Computed values

Formula; Space group; Case; Functional; Result
Ni₂Cr₂Se₅; P6₃/mmc, no. 194; -; r2SCAN+rVV10; "crystal density 6.24 g/cm3; E_hull (compound itself excluded from the hull) 26 meV atom⁻¹; atomisation energy per atom 4.02 eV atom⁻¹; electronic density of states at the Fermi level N(EF) 0.08 per eV per atom"
InGaSe3; Cc; -; r2SCAN+rVV10; "crystal density 5.29 g/cm3; atomisation energy per atom 3.45 eV atom⁻¹"
Ca₃TiO₅; C2/m, no. 12; spin-paired calculation; r2SCAN; "crystal density 3.35 g/cm3; atomisation energy per atom 5.90 eV atom⁻¹"
CsLiMgH₄; R3m, no. 160; -; r2SCAN; "crystal density 2.60 g/cm3; E_hull (compound itself excluded from the hull) 33 meV atom⁻¹; atomisation energy per atom 2.24 eV atom⁻¹"
Fe7B3; P63mc; -; r2SCAN; "crystal density 7.35 g/cm3; E_hull (compound itself excluded from the hull) 67 meV atom⁻¹; atomisation energy per atom 5.28 eV atom⁻¹; electronic density of states at the Fermi level N(EF) 0.36 per eV per atom"
NbAl₂C₃; R3̄m, no. 166; -; r2SCAN+rVV10; "crystal density 4.30 g/cm3; E_hull (compound itself excluded from the hull) 245 meV atom⁻¹; atomisation energy per atom 6.34 eV atom⁻¹; electronic density of states at the Fermi level N(EF) 0.08 per eV per atom"
MoSbS₄; P6₃/mmc, no. 194; -; r2SCAN+rVV10; "crystal density 4.65 g/cm3; E_hull (compound itself excluded from the hull) 212 meV atom⁻¹; atomisation energy per atom 3.93 eV atom⁻¹; electronic density of states at the Fermi level N(EF) 0.20 per eV per atom"
Y₃HfN₄; Cmmm, no. 65; -; r2SCAN; "crystal density 7.60 g/cm3; E_hull (compound itself excluded from the hull) 10 meV atom⁻¹; atomisation energy per atom 6.70 eV atom⁻¹; electronic density of states at the Fermi level N(EF) 0.14 per eV per atom"
YInW2N6; P21/c; -; r2SCAN; "crystal density 7.49 g/cm3; E_hull (compound itself excluded from the hull) 59 meV atom⁻¹; atomisation energy per atom 5.83 eV atom⁻¹"
Sr₃VSb₃; P2₁/c, no. 14; -; r2SCAN; "crystal density 4.62 g/cm3; E_hull (compound itself excluded from the hull) 106 meV atom⁻¹; atomisation energy per atom 3.46 eV atom⁻¹"
WAl₂As₄; P2₁, no. 4; -; r2SCAN+rVV10; "crystal density 6.34 g/cm3; E_hull (compound itself excluded from the hull) 105 meV atom⁻¹; atomisation energy per atom 4.30 eV atom⁻¹; electronic density of states at the Fermi level N(EF) 0.07 per eV per atom"
VCr2Cu; Cmme; -; r2SCAN; "crystal density 7.16 g/cm3; E_hull (compound itself excluded from the hull) 18 meV atom⁻¹; atomisation energy per atom 3.87 eV atom⁻¹; electronic density of states at the Fermi level N(EF) 0.52 per eV per atom"
Ga₂Sn₂O₃; P6₃/mmc, no. 194; -; r2SCAN+rVV10; "crystal density 6.41 g/cm3; E_hull (compound itself excluded from the hull) 287 meV atom⁻¹; atomisation energy per atom 4.32 eV atom⁻¹; electronic density of states at the Fermi level N(EF) 0.20 per eV per atom"
TaMo₂C₂; Pnma, no. 62; -; r2SCAN; "crystal density 11.05 g/cm3; E_hull (compound itself excluded from the hull) 19 meV atom⁻¹; atomisation energy per atom 7.22 eV atom⁻¹; electronic density of states at the Fermi level N(EF) 0.45 per eV per atom"
Na₄Mn₂Sc₃RhS₁₀; P3m1, no. 156; -; r2SCAN; "crystal density 3.20 g/cm3; E_hull (compound itself excluded from the hull) 16 meV atom⁻¹; atomisation energy per atom 4.50 eV atom⁻¹"
SbOF; P2₁/m, no. 11; -; r2SCAN+rVV10; "crystal density 5.13 g/cm3; atomisation energy per atom 4.10 eV atom⁻¹"
PtIrBr₇; P2₁/c, no. 14; spin-paired calculation; r2SCAN+rVV10; "crystal density 6.39 g/cm3; atomisation energy per atom 3.01 eV atom⁻¹"
Y₃MnO₆; P2/c, no. 13; -; r2SCAN+U; "crystal density 5.29 g/cm3; E_hull (compound itself excluded from the hull) 36 meV atom⁻¹"
CoCrZrO5; P-1; -; r2SCAN+U; "crystal density 5.64 g/cm3; E_hull (compound itself excluded from the hull) 53 meV atom⁻¹"
AgCuRhTiO₄; Cm, no. 8; -; r2SCAN+U; "crystal density 6.41 g/cm3; E_hull (compound itself excluded from the hull) 92 meV atom⁻¹; electronic density of states at the Fermi level N(EF) 0.13 per eV per atom"
BiRh₂IrO₆; Cmmm, no. 65; -; r2SCAN; "crystal density 9.85 g/cm3; atomisation energy per atom 4.69 eV atom⁻¹; electronic density of states at the Fermi level N(EF) 0.236 per eV per atom"
Ba₃Sn₃Bi₄; P2/m, no. 10; -; r2SCAN; "crystal density 6.91 g/cm3; E_hull (compound itself excluded from the hull) 19 meV atom⁻¹; atomisation energy per atom 3.18 eV atom⁻¹; electronic density of states at the Fermi level N(EF) 0.30 per eV per atom"
Cr₃Si₄O₁₂; P1, no. 1; -; r2SCAN+U+rVV10; "crystal density 3.43 g/cm3; E_hull (compound itself excluded from the hull) 67 meV atom⁻¹"
CoBeSi; Cmcm, no. 63; spin-paired calculation; r2SCAN; "crystal density 5.51 g/cm3; atomisation energy per atom 4.65 eV atom⁻¹; electronic density of states at the Fermi level N(EF) 0.235 per eV per atom"